Calculated properties

crystal & system & functional & remark & result \\
\hline
heavily Zr-doped ZnO (P6₃mc) at a doping level of 8.8×10²⁰ cm⁻³ (2.08% of Zn replaced) & periodic array of neutral dopants, at the undoped r2SCAN lattice, no spin-orbit coupling & r2SCAN & the same calculation in HSE06 missed its lab check & m_opt,∥c (undoped host, RBA, matched electron concentration) 0.509 m_e; m_opt,⊥c (undoped host, RBA, matched electron concentration) 0.530 m_e \\
2H-MoS₂:P (P63/mmc, 6.25% S-site substitution, [P] = 2.3×10²¹ cm⁻³) & bulk layered crystal, periodic array of neutral dopants, at the undoped r2SCAN+rVV10 lattice, no spin-orbit coupling & LAK on r²SCAN+rVV10 geometries & the same calculation in HSE06 missed its lab check & optical effective mass along c of the undoped host in the rigid-band approximation at the same hole concentration 1.14 m_e; rigid-band in-plane (⊥ c) optical effective mass of the undoped host at the same hole density 0.899 m_e \\
heavily Nb-doped ZnO (P6₃mc) at a doping level of 8.8×10²⁰ cm⁻³ (2.08% of Zn replaced) & periodic array of neutral dopants, at the undoped r2SCAN lattice, site symmetry m, no spin-orbit coupling & TASK on r²SCAN geometries & the same calculation in HSE06 missed its lab check; another form is close in energy, and other methods may prefer it; dopant states pin the Fermi level, so the carrier count is an estimate & m_opt,∥c (undoped host, RBA, matched electron concentration) 0.468 m_e; m_opt,⊥c (undoped host, RBA, matched electron concentration) 0.490 m_e \\
Al-substituted Si₃Ge (P-4m2, 2.08% of Si atoms replaced, dopant density 7.5×10²⁰ cm⁻³) & ordered alloy, periodic array of neutral dopants, site beside 2 Si and 2 Ge, at the undoped r2SCAN lattice, site symmetry mm2, no spin-orbit coupling & HSE06 on r²SCAN geometries & this method missed its lab check; another form is close in energy, and other methods may prefer it & optical effective mass along c of the undoped host in the rigid-band approximation at the same hole concentration 0.347 m_e; rigid-band in-plane (⊥ c) optical effective mass of the undoped host at the same hole density 0.349 m_e \\
4H-SiC (P63mc) with B on 0.781% of the Si sites (3.8×10²⁰ cm⁻³) & periodic array of neutral dopants, site beside 4 C (hexagonal), at the undoped r2SCAN lattice, site symmetry 3m, no spin-orbit coupling & TASK on r²SCAN geometries & the same calculation in HSE06 missed its lab check; another form is close in energy, and other methods may prefer it & optical effective mass along c of the undoped host in the rigid-band approximation at the same hole concentration 1.13 m_e; rigid-band in-plane (⊥ c) optical effective mass of the undoped host at the same hole density 1.14 m_e \\
heavily beryllium-doped GaN (P63mc, 2.78% of the gallium replaced, 1.2×10²¹ dopant atoms/cm³) & periodic array of neutral dopants, at the undoped r2SCAN lattice, no spin-orbit coupling & r2SCAN & the same calculation in HSE06 missed its lab check & optical effective mass along c of the undoped host in the rigid-band approximation at the same hole concentration 1.46 m_e; rigid-band in-plane (⊥ c) optical effective mass of the undoped host at the same hole density 1.44 m_e \\
P-doped 2H-MoS₂ (P63/mmc) with 2.08% of S sites substituted (7.7×10²⁰ cm⁻³) & bulk layered crystal, periodic array of neutral dopants, at the undoped r2SCAN+rVV10 lattice, no spin-orbit coupling & r²SCAN on r²SCAN+rVV10 geometries & the same calculation in HSE06 missed its lab check & optical effective mass along c of the undoped host in the rigid-band approximation at the same hole concentration 1.07 m_e; rigid-band in-plane (⊥ c) optical effective mass of the undoped host at the same hole density 0.781 m_e \\
InGaZnO₄ (space group R3m) doped with 3.1×10²¹ cm⁻³ La on 25% of the Zn sites & crystal with Ga and Zn in separate layers, periodic array of neutral dopants, at the undoped r2SCAN lattice, no spin-orbit coupling & TASK on r²SCAN geometries & the same calculation in HSE06 missed its lab check & m_opt,∥c (undoped host, RBA, matched electron concentration) 1.07 m_e; m_opt,⊥c (undoped host, RBA, matched electron concentration) 0.549 m_e \\
P-substituted Si₃Ge (P-4m2 host, 3.12% P occupancy of the Ge sites, 3.8×10²⁰ dopants per cm³) & ordered alloy, periodic array of neutral dopants, at the undoped r2SCAN lattice, no spin-orbit coupling & LAK on r²SCAN geometries & the same calculation in HSE06 missed its lab check & m_opt,∥c (undoped host, RBA, matched electron concentration) 0.368 m_e; m_opt,⊥c (undoped host, RBA, matched electron concentration) 0.487 m_e \\
1.5×10²¹ cm⁻³ Ga-doped Si₃Ge (P-4m2 host, Si-site dopant fraction 4.17%) & ordered alloy, periodic array of neutral dopants, site beside 2 Si and 2 Ge, at the undoped r2SCAN lattice, site symmetry mm2, no spin-orbit coupling & LAK on r²SCAN geometries & the same calculation in HSE06 missed its lab check; another form is close in energy, and other methods may prefer it & optical effective mass along c of the undoped host in the rigid-band approximation at the same hole concentration 0.390 m_e; rigid-band in-plane (⊥ c) optical effective mass of the undoped host at the same hole density 0.388 m_e \\
SnO2 (P42/mnm) with As on 4.17% of the Sn sites (1.1×10²¹ cm⁻³) & periodic array of neutral dopants, at the undoped r2SCAN lattice, no spin-orbit coupling & LAK on r²SCAN geometries & the same calculation in HSE06 missed its lab check & m_opt,∥c (undoped host, RBA, matched electron concentration) 0.358 m_e; m_opt,⊥c (undoped host, RBA, matched electron concentration) 0.439 m_e \\
V-doped 2H-WSe₂ (P63/mmc) with 2% of W sites substituted (3.2×10²⁰ cm⁻³) & bulk layered crystal, periodic array of neutral dopants, at the undoped r2SCAN+rVV10 lattice, no spin-orbit coupling & r²SCAN on r²SCAN+rVV10 geometries & the same calculation in HSE06 missed its lab check & optical effective mass along c of the undoped host in the rigid-band approximation at the same hole concentration 0.962 m_e; rigid-band in-plane (⊥ c) optical effective mass of the undoped host at the same hole density 0.810 m_e \\
heavily lutetium-doped ZnO (P63mc, 6.25% of the zinc replaced, 2.6×10²¹ dopant atoms/cm³) & periodic array of neutral dopants, at the undoped r2SCAN lattice, no spin-orbit coupling & LAK on r²SCAN geometries & the same calculation in HSE06 missed its lab check & m_opt,∥c (undoped host, RBA, matched electron concentration) 0.567 m_e; m_opt,⊥c (undoped host, RBA, matched electron concentration) 0.586 m_e \\
2H-WS₂:V (P63/mmc, 12.5% W-site substitution, [V] = 2.3×10²¹ cm⁻³) & bulk layered crystal, periodic array of neutral dopants, at the undoped r2SCAN+rVV10 lattice, no spin-orbit coupling & TASK on r²SCAN+rVV10 geometries & the same calculation in HSE06 missed its lab check & optical effective mass along c of the undoped host in the rigid-band approximation at the same hole concentration 1.17 m_e; rigid-band in-plane (⊥ c) optical effective mass of the undoped host at the same hole density 0.724 m_e \\
heavily lanthanum-doped ZnO (P63mc, 6.25% of the zinc replaced, 2.6×10²¹ dopant atoms/cm³) & periodic array of neutral dopants, at the undoped r2SCAN lattice, no spin-orbit coupling & HSE06 on r²SCAN geometries & this method missed its lab check & m_opt,∥c (undoped host, RBA, matched electron concentration) 0.538 m_e; m_opt,⊥c (undoped host, RBA, matched electron concentration) 0.557 m_e \\
As-doped 2H-WS₂ (P63/mmc) with 1% of S sites substituted (3.7×10²⁰ cm⁻³) & bulk layered crystal, periodic array of neutral dopants, at the undoped r2SCAN+rVV10 lattice, no spin-orbit coupling & LAK on r²SCAN+rVV10 geometries & the same calculation in HSE06 missed its lab check & optical effective mass along c of the undoped host in the rigid-band approximation at the same hole concentration 0.753 m_e; rigid-band in-plane (⊥ c) optical effective mass of the undoped host at the same hole density 0.665 m_e \\
heavily hafnium-doped ZnO (P63mc, 2.78% of the zinc replaced, 1.2×10²¹ dopant atoms/cm³) & periodic array of neutral dopants, at the undoped r2SCAN lattice, no spin-orbit coupling & r2SCAN & the same calculation in HSE06 missed its lab check & m_opt,∥c (undoped host, RBA, matched electron concentration) 0.551 m_e; m_opt,⊥c (undoped host, RBA, matched electron concentration) 0.573 m_e \\
SnO2 (P42/mnm) with W on 2.08% of the Sn sites (5.7×10²⁰ cm⁻³) & periodic array of neutral dopants, at the undoped r2SCAN lattice, no spin-orbit coupling & r2SCAN & the same calculation in HSE06 missed its lab check & m_opt,∥c (undoped host, RBA, matched electron concentration) 0.303 m_e; m_opt,⊥c (undoped host, RBA, matched electron concentration) 0.369 m_e \\
InGaZnO₄ (space group R3m) doped with 1.4×10²¹ cm⁻³ Al on 11.1% of the Zn sites & crystal with Ga and Zn in separate layers, periodic array of neutral dopants, at the undoped r2SCAN lattice, no spin-orbit coupling & HSE06 on r²SCAN geometries & this method missed its lab check & m_opt,∥c (undoped host, RBA, matched electron concentration) 0.534 m_e; m_opt,⊥c (undoped host, RBA, matched electron concentration) 0.424 m_e \\
Si3Ge (P-4m2) with Bi on 0.694% of the Si sites (2.5×10²⁰ cm⁻³) & ordered alloy, periodic array of neutral dopants, site beside 2 Si and 2 Ge, at the undoped r2SCAN lattice, site symmetry mm2, no spin-orbit coupling & TASK on r²SCAN geometries & the same calculation in HSE06 missed its lab check; another form is close in energy, and other methods may prefer it & m_opt,∥c (undoped host, RBA, matched electron concentration) 0.321 m_e; m_opt,⊥c (undoped host, RBA, matched electron concentration) 0.557 m_e \\
P42/mnm phase of SnO₂ in which niobium substitutes for 3.12% of the tin atoms (8.6×10²⁰ dopants per cm³) & periodic array of neutral dopants, at the undoped r2SCAN lattice, no spin-orbit coupling & LAK on r²SCAN geometries & the same calculation in HSE06 missed its lab check; dopant states pin the Fermi level, so the carrier count is an estimate & m_opt,∥c (undoped host, RBA, matched electron concentration) 0.271 m_e; m_opt,⊥c (undoped host, RBA, matched electron concentration) 0.328 m_e \\
P42/mnm phase of SnO₂ in which hydrogen substitutes for 1.56% of the oxygen atoms (8.6×10²⁰ dopants per cm³) & periodic array of neutral dopants, at the undoped r2SCAN lattice, no spin-orbit coupling & r2SCAN & the same calculation in HSE06 missed its lab check & m_opt,∥c (undoped host, RBA, matched electron concentration) 0.332 m_e; m_opt,⊥c (undoped host, RBA, matched electron concentration) 0.405 m_e \\
P42/mnm SnO₂ with [P_Sn] = 1.7×10²¹ cm⁻³ (6.25% of Sn sites) & periodic array of neutral dopants, at the undoped r2SCAN lattice, no spin-orbit coupling & r2SCAN & the same calculation in HSE06 missed its lab check & m_opt,∥c (undoped host, RBA, matched electron concentration) 0.399 m_e; m_opt,⊥c (undoped host, RBA, matched electron concentration) 0.489 m_e \\
4H-SiC:P (P63mc, [P] = 3.0×10²¹ cm⁻³, 6.25% of Si sites) & periodic array of neutral dopants, site beside 4 C (quasi-cubic), at the undoped r2SCAN lattice, site symmetry 3m, no spin-orbit coupling & TASK on r²SCAN geometries & the same calculation in HSE06 missed its lab check; another form is close in energy, and other methods may prefer it & m_opt,∥c (undoped host, RBA, matched electron concentration) 1.26 m_e; m_opt,⊥c (undoped host, RBA, matched electron concentration) 0.376 m_e \\
crystalline InGaZnO₄ (R3m) containing 7.7×10²⁰ cm⁻³ of substitutional Nb on 6.25% of the Ga positions & crystal with Ga and Zn in separate layers, periodic array of neutral dopants, at the undoped r2SCAN lattice, site symmetry m, no spin-orbit coupling & r2SCAN & the same calculation in HSE06 missed its lab check; another form is close in energy, and other methods may prefer it & m_opt,∥c (undoped host, RBA, matched electron concentration) 0.395 m_e; m_opt,⊥c (undoped host, RBA, matched electron concentration) 0.389 m_e \\
Nb-doped 2H-WSe₂ (P63/mmc) with 4.17% of W sites substituted (6.7×10²⁰ cm⁻³) & bulk layered crystal, periodic array of neutral dopants, at the undoped r2SCAN+rVV10 lattice, no spin-orbit coupling & HSE06 on r²SCAN+rVV10 geometries & this method missed its lab check & optical effective mass along c of the undoped host in the rigid-band approximation at the same hole concentration 1.18 m_e; rigid-band in-plane (⊥ c) optical effective mass of the undoped host at the same hole density 0.664 m_e \\
crystalline InGaZnO₄ (R3m) containing 4.9×10²⁰ cm⁻³ of substitutional Si on 4% of the In positions & crystal with Ga and Zn in separate layers, periodic array of neutral dopants, at the undoped r2SCAN lattice, no spin-orbit coupling & TASK on r²SCAN geometries & the same calculation in HSE06 missed its lab check & m_opt,∥c (undoped host, RBA, matched electron concentration) 0.376 m_e; m_opt,⊥c (undoped host, RBA, matched electron concentration) 0.366 m_e \\
heavily Ge-doped ZnO (P6₃mc) at a doping level of 5.9×10²⁰ cm⁻³ (1.39% of Zn replaced) & periodic array of neutral dopants, at the undoped r2SCAN lattice, no spin-orbit coupling & TASK on r²SCAN geometries & the same calculation in HSE06 missed its lab check & m_opt,∥c (undoped host, RBA, matched electron concentration) 0.447 m_e; m_opt,⊥c (undoped host, RBA, matched electron concentration) 0.467 m_e \\
2H-WS2 (P63/mmc) with Br on 1.56% of the S sites (5.7×10²⁰ cm⁻³) & bulk layered crystal, periodic array of neutral dopants, at the undoped r2SCAN+rVV10 lattice, no spin-orbit coupling & r²SCAN on r²SCAN+rVV10 geometries & the same calculation in HSE06 missed its lab check & m_opt,∥c (undoped host, RBA, matched electron concentration) 0.566 m_e; m_opt,⊥c (undoped host, RBA, matched electron concentration) 0.623 m_e \\
4H-SiC:In (P63mc, [In] = 1.0×10²¹ cm⁻³, 2.08% of Si sites) & periodic array of neutral dopants, site beside 4 C (hexagonal), at the undoped r2SCAN lattice, site symmetry 3m, no spin-orbit coupling & LAK on r²SCAN geometries & the same calculation in HSE06 missed its lab check; another form is close in energy, and other methods may prefer it & optical effective mass along c of the undoped host in the rigid-band approximation at the same hole concentration 0.988 m_e; rigid-band in-plane (⊥ c) optical effective mass of the undoped host at the same hole density 1.11 m_e \\
4H-SiC:Sb (P63mc, [Sb] = 1.3×10²¹ cm⁻³, 2.78% of C sites) & periodic array of neutral dopants, site beside 4 Si (hexagonal), at the undoped r2SCAN lattice, site symmetry 3m, no spin-orbit coupling & TASK on r²SCAN geometries & the same calculation in HSE06 missed its lab check; another form is close in energy, and other methods may prefer it & m_opt,∥c (undoped host, RBA, matched electron concentration) 0.631 m_e; m_opt,⊥c (undoped host, RBA, matched electron concentration) 0.369 m_e \\
2H-WSe2 (P63/mmc) with Ta on 12.5% of the W sites (2.0×10²¹ cm⁻³) & bulk layered crystal, periodic array of neutral dopants, at the undoped r2SCAN+rVV10 lattice, no spin-orbit coupling & TASK on r²SCAN+rVV10 geometries & the same calculation in HSE06 missed its lab check & optical effective mass along c of the undoped host in the rigid-band approximation at the same hole concentration 1.58 m_e; rigid-band in-plane (⊥ c) optical effective mass of the undoped host at the same hole density 0.708 m_e \\